| crystal | space group | system | functional | result |
|---|---|---|---|---|
| rhombohedral YGaO₃ | #167 | - | SevenNet-0 (machine-learned potential) | formation energy -2.68 eV per atom |
| SnO2 | P42/nmc | - | rigid-ion Morse (force field) | lowest optical phonon at the zone centre (negative if imaginary) 76.73 cm⁻¹ |
| tetragonal lead bismuth niobate | - | P = 4 GPa | PBE+D3(BJ) | change in volume -3.210 % |
| trigonal PtSeTe | #156 | - | DFT-LDA | density of states within about 0.2 eV of the Fermi level 0.333 states/eV per atom; mean Fermi velocity 5.481 10⁵ m/s |